ωB97M-V//ωB97X-D3(BJ) predicts that the SnF<sub>2</sub>Cl⁻ + F dissociation channel of isolated SnF<sub>3</sub>Cl⁻ (remark: not checked against measurements) has a fragmentation energy at 0 K of 2.95 eV.

DFT-r2SCAN predicts that gallium-doped ZrO<sub>2</sub>, monoclinic P21/c polymorph, 6.25% cation-site substitution, 1.56% of O sites vacant as compensation (lattice-matched to the polar phase's (111) plane under +1% biaxial strain, own minimum-energy orientation, cation disorder from a single Zr<sub>30</sub>Ga<sub>2</sub>O<sub>63</sub> SQS) (remark: not checked against measurements) has an average clamped static dielectric constant of 23.4, a static permittivity normal to the film at fixed strain, with its long axis at about 55° to the film's normal, its twofold axis at about 55° to the film's normal and the normal within its obtuse angle of 24.5, a mean electronic dielectric constant of 4.97, a lowest principal static κ at fixed strain of 21.8, an intermediate principal static dielectric constant (strain-clamped) of 22.3 and a maximum principal static dielectric constant, strain-clamped of 26.1.

harmonic transition-state theory on RPBE//rev-vdW-DF2 predicts that the Langmuir–Hinshelwood step H* + Rh(CH<sub>3</sub>CH(CH<sub>2</sub>)CH<sub>3</sub>)F<sub>5</sub>* → CH<sub>3</sub>CH(CH<sub>3</sub>)CH<sub>3</sub>* + RhF<sub>5</sub>* on RhAl(110) (Al/Rh-terminated) (remark: only an estimate, as no saddle converged; a reactant or product has no intact minimum) has a log10 of the backward rate constant in site⁻¹ s⁻¹ at 300 °C and unit coverages of -15.8.

rev-vdW-DF2//r2SCAN+rVV10 predicts that the etch reaction ScF3(s) + HCOOH(g) → ScF2(HCOO)(g) + HF(g) of periodic bulk crystal of ScF<sub>3</sub> in Pm-3m (remark: only r2SCAN+rVV10 has a lab check's verdict) has an overall reaction energy per atom removed of 2.95 eV.

scalar-relativistic MP2 gives the isolated neutral Cd–Cs diatomic system (most stable electronic state found, E = 0 for the dissociated atoms) (remark: not checked against measurements) an energy relative to the separated atoms at R = 1 Å of 303.5 eV, an energy relative to the separated atoms at R = 1.1 Å of 195.2 eV, an energy relative to the separated atoms at R = 1.2 Å of 128.3 eV, an energy relative to the separated atoms at R = 1.3 Å of 86.27 eV, an energy relative to the separated atoms at R = 1.4 Å of 59.23 eV and an energy relative to the separated atoms at R = 1.5 Å of 41.36 eV.

PBE0-D4//rev-vdW-DF2 predicts that solid Mo(C8H11N)(CO)3 (C8H11N has SMILES CN(C)c1ccccc1) (molecular crystal, sp. gr. P-1, Z(primitive) = 4, assumed isotypic with the Cr analogue) (remark: the same calculation in rev-vdW-DF2 missed its lab check on differences between like compounds) has a sublimation energy at 0 K without ZPE of 117.9 kJ mol⁻¹, a latent heat of sublimation at 298 K, estimated by subtracting 2RT from the static energy of 113.0 kJ mol⁻¹ and a DFT-D4 dispersion term in the electronic sublimation energy of 94.8 kJ mol⁻¹.

HSE06 on r2SCAN geometries predicts that aluminum on the silicon sublattice at the Si core of a basal 30° Shockley partial in hexagonal SiC in P6<sub>3</sub>mc (4H polytype, Burgers vector 1/3⟨1-100⟩, line along ⟨11-20⟩, glide plane (0001), core structure: glide set, with its core atoms paired along the line, one defect per 12.3 Å of line) (remark: not checked against measurements) has a most stable charge state at the dislocation core with the Fermi level at mid-gap of -1 e, a most stable charge state in the bulk with the Fermi level at mid-gap of -1 e and a charge transition level ε(+1/-1) at the dislocation core, relative to the bulk VBM of 1.35 eV.

r2SCAN ΔSCF on r2SCAN+rVV10 geometries predicts that a surface Al atom (bonded to 3 O, and to O of the adsorbate; 0.5 Å above the adsorbate-free surface's top heavy atom) beside intact adsorbed CO2 on clean (0001) face of Al<sub>2</sub>O<sub>3</sub> in the alpha phase (surface concentration Γ = 0.73 nm⁻²) (remark: its calibration, in a metal, may not carry over) has an Al 2p3/2 core-electron binding energy (CEBE) from the adsorbate-free substrate's vacuum level on a scale anchored to one measured line of 79.65 eV.

DFT-r2SCAN gives aluminum at the Σ7 (0001) twist grain boundary in hexagonal close-packed ruthenium (segregation site: most compressed Ru, boundary area per solute atom = 1.33 nm²) (remark: this method missed its lab check) a segregation energy relative to a substitutional site in bulk Ru (negative = favorable segregation) of -0.17 eV.

r2SCAN+rVV10 predicts that CH<sub>2</sub>F<sub>2</sub> adsorbed on α-cristobalite SiO<sub>2</sub>(101) with 4.9 × 10¹⁴ single silanols per cm² (adsorbed without dissociation, 0.61/nm²) has a surface distortion energy of 0.05 eV, an adsorbate contribution to the deformation energy of 0.01 eV, a ΔE<sub>int</sub> of the deformed adsorbate and slab of -0.42 eV, a nonlocal dispersion contribution to the adsorption energy of -0.14 eV, a ΔZPVE upon adsorption of 0.03 eV and a highest adsorbate harmonic frequency of 3143 cm⁻¹.

r2SCAN-D4/SMD//B3LYP-D4 with no outer waters predicts that the aqueous conversion of [CoF2(OH)(H2O)3] (octahedral, singlet) to [CoF2(OH)(H2O)2] (trigonal bipyramidal, quintet) (reaction balanced with liquid water) (remark: not checked against measurements; a closed shell was kept, though an open one is lower) has a ΔG°(25 °C) of -11.1 kJ mol⁻¹.

scalar-relativistic ωB97M-V gives the isolated neutral Cu–Os diatomic system (spin-polarized (unrestricted), lowest state found) (remark: unlike r2SCAN's) a net number of unpaired spins at a separation of 1.5 Å of 1.

DFT-r2SCAN predicts that a Ga atom (neighbours O at 1.83, 1.84 and 1.89 Å; nearest metal Zn at 2.96 Å; 1.78 Å from the defect) with the most spin in its sphere at an O vacancy (charge +1; the missing O was bonded to 1 Ga and 2 Zn; nearest metals Ga at 1.8 Å, Zn at 1.9 Å, Zn at 2.6 Å, Zn at 2.8 Å and Zn at 2.9 Å) in amorphous Ga-Zn oxide (Ga:Zn = 1:5) (remark: a learned potential made the glass; this form is never the stable one in HSE06) has a local s spin magnetization inside the PAW sphere of 0.088 electrons, a p spin population ρ<sub>p</sub> inside the atom's PAW sphere of 0.096 electrons and a local d spin magnetization in the PAW sphere of 0.008 electrons.

r2SCAN+rVV10 predicts that the hcp Ru(0001) / one sheet of graphene / fcc Rh(111) junction (layers listed bottom up, coincidence at 13:16:13 surface cells, strain ≤ 0.8%, successive twists 14° then 14° between close-packed directions, zigzag direction for the 2D sheet) (remark: an idealized interface; a layer is distorted or partly rebuilt) has an interlayer spacing (between the lower Ru and the graphene) of 2.55 Å and a shortest Ru-C distance (between the lower Ru and the graphene) of 2.19 Å.

r2SCAN+rVV10 predicts that w-ZnO:Ca with Ca at 8.33% of cation sites ((0001) film, ε<sub>xx</sub> = ε<sub>yy</sub> = -2%, single SQS cell (Zn<sub>44</sub>Ca<sub>4</sub>O<sub>48</sub>)) (remark: this method missed its lab check) has an ordinary component of the high-frequency dielectric tensor, E ⊥ c of 4.18 and a high-frequency dielectric constant parallel to the c axis of 4.32.

LAK on r2SCAN geometries predicts that an O atom (bonded to 2 In and 1 Ga; 3.51 Å from the defect) at an O vacancy holding two H (charge 0; as two H on metals; the missing O was bonded to 3 In and 1 Zn; nearest metals In at 1.8 Å, Zn at 2.0 Å, In at 2.2 Å, In at 2.6 Å and Ga at 3.5 Å) in amorphous InGaZnO4 (remark: such values missed their lab check; a learned potential made the glass; includes a lasting rearrangement of the glass) has a ¹⁷O quadrupole coupling C_Q (eQV_zz/h) of 5.53 MHz.